Simulation summary

When the Zr_Cu + O_i defect complex in Cu [Fm-3m, No. 225] (cell with 108 lattice sites, defect–defect distance 4.14 Å, 1 bridging host atom, O 6-fold coordinated to Cu) is calculated with r²SCAN, the relaxation volume difference ΔΩ_rel (pair minus sum of isolated defects) is 0.3 Å^3, the largest displacement among the host lattice atoms is 0.24 angstrom, the QTAIM atomic charge q(Zr) is 1.51 e, the nearest Zr–Cu separation is 2.58 angstrom, the Zr off-site displacement is 0.04 angstrom and the QTAIM atomic charge q(O) is -1.15 e.
When the band of the Si-H stretch of SiH bonded to four Si (one mode per cell) at the reacting site after the step BH3(g) → BH2* + H* (at an adatom and the nearest rest atom (bare Si and bare Si)) on clean Si(111)-2×2 with adatoms (1.5 nm² cell) is calculated with r²SCAN+rVV10 (remark: the product may have lower forms), the harmonic vibrational frequency is 2120 cm⁻¹, the ν_anh (Morse estimate) is 2036 cm⁻¹ and the harmonic wavenumber with deuterium substituted for hydrogen is 1527 cm⁻¹.
When an S atom (in CH3O3S; bonded to 3 O and C) of reacted MeSO3H (split into CH3O3S (on Zr) and H (on O)) on surface-hydroxylated m-ZrO2(-111) (4.5 OH_br/nm²) (adsorption density 0.75 nm⁻²) is calculated with r²SCAN ΔSCF on r²SCAN+rVV10 geometries (remark: not checked against measurements; other products may be lower), the S 2p3/2 binding energy shift with respect to S bound to 3 O and one C in gaseous methanesulfonic acid is -1.28 eV, the initial-state part of the S 2p3/2 shift (relative to S bonded to 3 O and C in gaseous MeSO3H) is 0.24 eV and the final-state (screening) part of the S 2p3/2 shift (relative to S bonded to 3 O and C in gaseous MeSO3H) is -1.52 eV.
When interstitial hydrogen near the interface between amorphous Al2O3 and the underlying amorphous InGa3Zn2O8 (depth of 4.0 Å in amorphous InGa3Zn2O8 from interface 1, 1 O neighbor(s) in charge state +1, 1 Ga and 1 Zn neighbor(s) in charge state -1) is calculated with TASK (remark: one site in one model; one charge is only metastable; includes a wider rearrangement of the stack; the same calculation in HSE06 missed its lab check), the (+1/0) charge transition level above the a-InGa3Zn2O8 VBM is 5.25 eV.
When the complex formed by H in an interstitial position and F on the O site (H(i)–F(O)) in ferroelectric orthorhombic HfO2 (ground-state configuration in each charge state) is calculated with HSE (remark: it may have changed its form; not checked against measurements), the (0/-2) charge transition level above the VBM at -2% biaxial strain in the (001) plane is 5.368 eV.
We ran RPBE//rev-vdW-DF2 on the dissociation of adsorbed CH3C(CH2)C(CH2)(CH3)O into adsorbed CH3C(CH2)(O)C(CH2)CH2 and H on Ru(10-11) and found that its Ea from the adsorbed reactant is 0.47 eV.
We ran dielectric-dependent range-separated hybrid r²SCAN on H_ad on free-standing ML 2H-WSe2 and found that its stable charge state at midgap Fermi level is 0.00 e, its highest accessible stable charge state q is 1 e and its lowest thermodynamically stable charge state is -1 e.
We ran r²SCAN on Au on the Si site (Au(Si)) in 4H-SiC [P63mc, No. 186] (at a hexagonal (h) Si lattice site, total spin moment 2 μB in the -1 charge state and 1 μB in the -2 charge state) (remark: such energies were too low in their lab check) and found that its Eem for electron capture at q = -1 (vertical, if radiative) is 0.54 eV, its vertical photoionisation energy for electron release from charge state -2 is 1.03 eV, its photon energy of vertical emission on hole capture at charge -2, if radiative is 1.57 eV and its E_abs for hole photoemission to the valence band from q = -1 (vertical) is 2.07 eV.